DFT results

Crystal & Symmetry & System & Functional & Result & experiment \\
\hline
MnFeCo & I4mm & +1.12% shear strain between [100] and [001] & MEAM (force field) & ΔE vs. the undeformed cell 0.346 meV atom⁻¹; shear component of the stress tensor 0.847 GPa & - \\
rhombohedral TiBaO$_{3}$ & - & +1.6% biaxial strain parallel to (0001), zero out-of-plane strain & LDA & ΔE vs. the undeformed cell 7.501 meV atom⁻¹; mean in-plane stress (negative in compression) 5.893 GPa & - \\
hexagonal Na$_{2}$CO$_{3}$ & - & - & r2SCAN & computed minimum direct band gap 3.799 eV & - \\
PbZnTe2 & P-6m2 & - & HSE06@PBE & computed energy band gap 0.67 eV & - \\
trigonal Y$_{3}$C$_{2}$Br & P$\bar{3}$m1, no. 164 & - & GW (G0W0 from PBE) & computed energy band gap 0.34 eV & - \\
C11Si & Cm & - & PET-OMat-S (machine-learned potential) & bulk elastic modulus 352 GPa & - \\
B-Nb$_{2}$O$_{5}$ & C2/c, no. 15 & uniaxially strained by +1.6% along [010], zero transverse strain & PBE & effective mass of electrons 1.15 m_e & unstrained Nb2O5 (phase not stated): electron mass 3 m_e (density-of-states) \\
ellisite (Tl$_{3}$AsS$_{3}$) & R3m, no. 160 & at a pressure of 6 GPa & HSE06@PBE & computed minimum direct band gap 0.820 eV & - \\